DFT results

According to r2SCAN, bcc Mo asymmetric Σ75 (3 -4 0)/(2 -11 10) GB, 52.2° misorientation, with interstitial O (site ranked 58 of 142 from the most stable by a learned potential, 0.67 solute atoms per nm²) (remark: it moved off that site as it relaxed) has a shortest O–Mo interatomic distance of 2.02 Å, a net atomic charge of the O solute from Bader analysis of -1.24 e and a Voronoi volume of the O solute of 11.4 Å3.